Simulation summary

Calculations on a Ga atom (bonded to 4 O; 3.58 Å from the defect) at an O vacancy holding two H (charge 0; as two H on metals; the missing O was bonded to 1 In and 2 Ga; nearest metals Ga at 1.6 Å, Ga at 2.1 Å, In at 2.4 Å, Ga at 3.2 Å and Ga at 3.6 Å) in amorphous indium gallium oxide with an atomic In:Ga ratio of 1:5 with HSE06 on r2SCAN geometries (remark: such values missed their lab check; a learned potential made the glass) yield a ⁷¹Ga quadrupole coupling constant (C_Q) of 22.4 MHz.